Simulation summary

[RPBE at r²SCAN's lattice] ZnO, magnesium-for-zinc substitution, charge state 0, C_3v symmetry: mean separation of the defect's magnesium atom from 4 neighbouring oxygen atoms = 1.950 angstrom